formula, system, theory, remark, isotropic ³¹P hyperfine coupling constant [MHz], b(³¹P) (A∥ = a + 2b) [MHz]
cubic gallium phosphide, "Cr_{Ga} center, charge -2, spin 5/2, about Td symmetry, nucleus: P with 4 Ga at 2.35 to 2.37 Å, 5.97 Å from the atom with the most spin, mean of 12 alike", PBEsol on HSE06 geometries, the isotropic part lacks core polarization; in a test radical the isotropic part was over 25% off the all-electron value, 15.2, 0.82